Relaxed structures from a DFT study of these cases:
- Ti in place of one Si atom in the top plane of the Si/Ti-terminated TiSi(210) surface; axes b < c < a
- Ti in place of one Si atom 0.7 Å below the Si/Ti-terminated TiSi(210) surface; axes b < c < a
- Ti in place of one Si atom 3.4 Å below the Si/Ti-terminated TiSi(210) surface; axes b < c < a
- Ti in place of one Si atom 5.0 Å below the Si/Ti-terminated TiSi(210) surface; axes b < c < a

They can include metastable forms, forms that only their symmetry keeps from distorting, and reference structures, such as a clean host or a free molecule. Many lattices were held, and may come from another functional. Learned potentials proposed many of the starting structures, and made any amorphous part.

A slab (39 Si and 41 Ti atoms), relaxed in rev-vdW-DF2 with the first 24 atoms held:
80
Lattice="10.9641 0 0 -4.5495 8.8918 0 0 0 24" pbc="T T F"
Si 2.249 3.132 5.5
Si 7.063 4.437 5.5
Si -0.026 7.578 5.5
Si 4.788 8.883 5.5
Ti 0.701 1.08 5.642
Ti 4.493 4.382 5.642
Ti -1.574 5.526 5.642
Ti 2.218 8.828 5.642
Ti 3.853 1.25 6.136
Ti 8.75 2.393 6.136
Ti 1.578 5.696 6.136
Ti 6.475 6.839 6.136
Si 6.18 2.338 6.278
Si 0.03 3.644 6.278
Si 3.905 6.785 6.278
Si -2.245 8.089 6.278
Si -0.157 1.901 7.926
Si 4.657 3.206 7.926
Si -2.432 6.347 7.926
Si 2.382 7.652 7.926
Ti 2.087 3.151 8.068
Ti 6.984 4.295 8.068
Ti -0.188 7.597 8.068
Ti 4.709 8.741 8.068
Ti 1.442 0.03 8.575
Ti 6.349 1.153 8.587
Ti -0.831 4.477 8.57
Ti 4.077 5.597 8.576
Si 3.77 1.111 8.694
Si 8.591 2.406 8.695
Si 1.498 5.559 8.697
Si 6.316 6.853 8.699
Si 8.401 0.684 10.367
Si 2.266 1.974 10.367
Si 6.136 5.124 10.364
Si -0.008 6.424 10.365
Ti -0.311 1.915 10.494
Ti 4.585 3.066 10.488
Ti -2.585 6.367 10.488
Ti 2.312 7.519 10.495
Ti 7.756 3.248 10.961
Ti 1.69 4.386 10.97
Ti 5.47 7.689 10.974
Ti -0.59 8.833 10.966
Si -0.878 4.322 11.131
Si 3.924 5.639 11.147
Si -3.162 8.766 11.14
Si 6.193 1.217 11.188
Si -2.403 5.216 12.75
Si -0.135 0.766 12.76
Si 3.766 3.864 12.761
Si 1.481 8.321 12.76
Ti 8.248 0.707 12.96
Ti 2.195 1.81 12.957
Ti 5.974 5.165 12.958
Ti -0.069 6.256 12.951
Ti -0.723 3.158 13.422
Ti 3.066 6.44 13.438
Ti -3.01 7.596 13.436
Si 7.652 3.154 13.513
Si 1.554 4.34 13.536
Si 5.36 7.598 13.547
Si -0.725 8.776 13.527
Ti 5.34 1.983 13.613
Ti -0.181 0.636 15.267
Ti 3.616 3.899 15.269
Ti -2.461 5.098 15.257
Ti 1.333 8.386 15.268
Si 6.198 3.903 15.359
Si -0.944 7.178 15.45
Si 1.324 2.738 15.459
Si 3.935 8.354 15.47
Ti 3.031 0.858 15.652
Ti 7.83 1.9 15.656
Ti 0.684 5.274 15.676
Ti 5.627 6.353 15.69
Si -0.93 3.178 16.092
Si 2.987 6.275 16.114
Si -3.179 7.644 16.109
Ti 5.298 1.902 16.57

A slab (39 Si and 41 Ti atoms), relaxed in rev-vdW-DF2 with the first 24 atoms held:
80
Lattice="10.9641 0 0 -4.5495 8.8918 0 0 0 24" pbc="T T F"
Si 2.249 3.132 5.5
Si 7.063 4.437 5.5
Si -0.026 7.578 5.5
Si 4.788 8.883 5.5
Ti 0.701 1.08 5.642
Ti 4.493 4.382 5.642
Ti -1.574 5.526 5.642
Ti 2.218 8.828 5.642
Ti 3.853 1.25 6.136
Ti 8.75 2.393 6.136
Ti 1.578 5.696 6.136
Ti 6.475 6.839 6.136
Si 6.18 2.338 6.278
Si 0.03 3.644 6.278
Si 3.905 6.785 6.278
Si -2.245 8.089 6.278
Si -0.157 1.901 7.926
Si 4.657 3.206 7.926
Si -2.432 6.347 7.926
Si 2.382 7.652 7.926
Ti 2.087 3.151 8.068
Ti 6.984 4.295 8.068
Ti -0.188 7.597 8.068
Ti 4.709 8.741 8.068
Ti 1.443 0.029 8.578
Ti 6.352 1.152 8.571
Ti -0.832 4.476 8.579
Ti 4.075 5.597 8.571
Si 3.772 1.11 8.701
Si 8.591 2.41 8.699
Si 1.492 5.56 8.696
Si 6.317 6.854 8.698
Si 8.413 0.682 10.364
Si 2.265 1.975 10.368
Si 6.136 5.126 10.365
Si -0.006 6.428 10.378
Ti -0.311 1.927 10.495
Ti 4.585 3.069 10.491
Ti -2.586 6.369 10.496
Ti 2.32 7.514 10.483
Ti 7.753 3.25 10.979
Ti 1.685 4.384 10.962
Ti 5.476 7.689 10.975
Ti -0.597 8.835 10.99
Si 6.199 1.2 11.138
Si -0.885 4.333 11.15
Si 3.923 5.64 11.137
Si -3.158 8.768 11.151
Si 1.484 8.333 12.737
Si -0.138 0.768 12.754
Si 3.75 3.881 12.753
Si -2.408 5.236 12.777
Ti 8.245 0.731 12.955
Ti 2.201 1.811 12.961
Ti 5.962 5.169 12.957
Ti -0.075 6.273 12.996
Ti 5.344 2.011 13.435
Ti -0.737 3.149 13.426
Ti 3.063 6.444 13.429
Si 7.638 3.173 13.544
Si 1.546 4.334 13.523
Ti -3.019 7.626 13.475
Si 5.353 7.607 13.545
Si -0.716 8.741 13.592
Ti 1.392 8.401 15.235
Ti -0.242 0.672 15.263
Ti 3.612 3.924 15.264
Ti -2.438 5.148 15.293
Si 1.315 2.735 15.43
Si 6.209 3.932 15.438
Si 3.92 8.372 15.427
Ti 0.682 5.26 15.646
Ti 2.913 0.795 15.687
Ti 7.885 1.918 15.679
Ti 5.553 6.348 15.689
Ti -0.923 7.256 15.748
Si 5.248 1.843 16.11
Si -0.926 3.204 16.111
Si 2.961 6.296 16.104
Si -3.32 7.666 16.158

A slab (39 Si and 41 Ti atoms), relaxed in rev-vdW-DF2 with the first 24 atoms held:
80
Lattice="10.9641 0 0 -4.5495 8.8918 0 0 0 24" pbc="T T F"
Si 2.249 3.132 5.5
Si 7.063 4.437 5.5
Si -0.026 7.578 5.5
Si 4.788 8.883 5.5
Ti 0.701 1.08 5.642
Ti 4.493 4.382 5.642
Ti -1.574 5.526 5.642
Ti 2.218 8.828 5.642
Ti 3.853 1.25 6.136
Ti 8.75 2.393 6.136
Ti 1.578 5.696 6.136
Ti 6.475 6.839 6.136
Si 6.18 2.338 6.278
Si 0.03 3.644 6.278
Si 3.905 6.785 6.278
Si -2.245 8.089 6.278
Si -0.157 1.901 7.926
Si 4.657 3.206 7.926
Si -2.432 6.347 7.926
Si 2.382 7.652 7.926
Ti 2.087 3.151 8.068
Ti 6.984 4.295 8.068
Ti -0.188 7.597 8.068
Ti 4.709 8.741 8.068
Ti 1.434 0.024 8.593
Ti 6.347 1.15 8.586
Ti -0.816 4.481 8.573
Ti 4.084 5.591 8.582
Si 3.767 1.113 8.704
Si 8.592 2.407 8.699
Si 1.509 5.561 8.694
Si 6.314 6.836 8.722
Si 8.414 0.671 10.388
Si 2.252 1.981 10.371
Ti -2.496 6.447 10.362
Si 0.024 6.426 10.365
Ti -0.319 1.946 10.491
Ti 4.588 3.079 10.494
Si 6.232 5.133 10.5
Ti 2.32 7.512 10.501
Ti 7.753 3.199 10.989
Ti 1.653 4.388 10.967
Ti 5.486 7.668 11.014
Ti -0.605 8.84 10.987
Si 6.178 1.189 11.165
Si -0.936 4.376 11.176
Si 3.921 5.62 11.153
Si -3.183 8.787 11.179
Ti -2.741 5.416 12.615
Si 3.65 3.827 12.75
Si -0.224 0.803 12.76
Si 1.436 8.309 12.77
Ti 8.18 0.71 12.996
Ti 2.127 1.806 12.972
Ti -0.147 6.261 12.961
Ti 5.744 5.083 13.113
Ti -0.815 3.19 13.443
Ti 5.299 1.999 13.484
Si 1.479 4.345 13.545
Ti 3.024 6.432 13.451
Si 7.586 3.199 13.578
Si 5.313 7.609 13.577
Ti -3.069 7.804 13.584
Si -0.745 8.816 13.568
Ti -0.244 0.639 15.286
Ti 3.554 3.907 15.278
Ti -2.533 5.094 15.251
Ti 1.286 8.362 15.294
Si -1.022 7.184 15.436
Si 1.265 2.733 15.456
Si 6.143 3.895 15.521
Si 3.87 8.36 15.461
Ti 2.905 0.83 15.725
Ti 7.831 1.903 15.707
Ti 0.625 5.278 15.689
Ti 5.582 6.363 15.732
Si -0.973 3.199 16.119
Si 2.931 6.273 16.123
Si 5.199 1.829 16.162
Si -3.239 7.671 16.225

A slab (39 Si and 41 Ti atoms), relaxed in rev-vdW-DF2 with the first 24 atoms held:
80
Lattice="10.9641 0 0 -4.5495 8.8918 0 0 0 24" pbc="T T F"
Si 2.249 3.132 5.5
Si 7.063 4.437 5.5
Si -0.026 7.578 5.5
Si 4.788 8.883 5.5
Ti 0.701 1.08 5.642
Ti 4.493 4.382 5.642
Ti -1.574 5.526 5.642
Ti 2.218 8.828 5.642
Ti 3.853 1.25 6.136
Ti 8.75 2.393 6.136
Ti 1.578 5.696 6.136
Ti 6.475 6.839 6.136
Si 6.18 2.338 6.278
Si 0.03 3.644 6.278
Si 3.905 6.785 6.278
Si -2.245 8.089 6.278
Si -0.157 1.901 7.926
Si 4.657 3.206 7.926
Si -2.432 6.347 7.926
Si 2.382 7.652 7.926
Ti 2.087 3.151 8.068
Ti 6.984 4.295 8.068
Ti -0.188 7.597 8.068
Ti 4.709 8.741 8.068
Ti 1.458 0.031 8.578
Ti 6.348 1.156 8.592
Ti -0.822 4.477 8.575
Ti 4.083 5.606 8.608
Si 3.773 1.121 8.708
Si 8.593 2.413 8.703
Si 1.514 5.567 8.741
Si 6.332 6.843 8.666
Si 8.383 0.685 10.366
Si 2.258 1.979 10.384
Si 6.06 5.15 10.372
Si -0.066 6.399 10.371
Ti 2.15 7.63 10.427
Ti -0.32 1.9 10.506
Ti 4.554 3.099 10.519
Ti -2.609 6.349 10.493
Ti 5.602 7.778 10.867
Ti 7.734 3.253 10.965
Ti 1.672 4.378 11.021
Ti -0.579 8.83 10.989
Si 6.178 1.235 11.188
Si -0.895 4.295 11.159
Si -3.114 8.771 11.163
Ti 3.879 5.967 11.363
Si -0.167 0.705 12.769
Si 3.694 3.889 12.779
Si -2.44 5.181 12.767
Si 1.445 8.297 12.783
Ti 8.21 0.653 12.949
Ti 2.166 1.78 12.993
Ti 5.948 5.08 12.981
Ti -0.107 6.221 12.983
Si 5.256 7.47 13.436
Ti 5.284 1.968 13.488
Ti -0.778 3.095 13.459
Si 7.6 3.098 13.54
Ti -3.056 7.564 13.457
Si 1.484 4.26 13.599
Si -0.763 8.749 13.568
Ti 2.916 6.362 13.706
Ti -0.245 0.566 15.272
Ti 3.555 3.85 15.334
Ti -2.506 5.03 15.279
Ti 1.298 8.311 15.304
Si 1.267 2.661 15.481
Si 6.153 3.87 15.467
Si -0.989 7.121 15.464
Si 3.885 8.301 15.462
Ti 2.923 0.78 15.718
Ti 7.843 1.854 15.688
Ti 0.646 5.219 15.743
Ti 5.574 6.328 15.68
Si 5.224 1.784 16.15
Si -0.974 3.127 16.133
Si -3.231 7.582 16.115
Si 2.95 6.225 16.277
